Calculated properties

substitutional nitrogen (N_O) with additional hydrogen near the a-SiO2/a-InGaZnO4 heterointerface, 1.3 Å deep in a-InGaZnO4, measured from interface 1; HISS (remark: one site in one model; includes a wider rearrangement of the stack; an unsure charge correction; the passivant doesn't stay bonded at the defect; not checked against measurements); defect passivation energy, H2 molecule reference, mid-gap Fermi level of amorphous InGaZnO4 (negative = energy released) -2.30 eV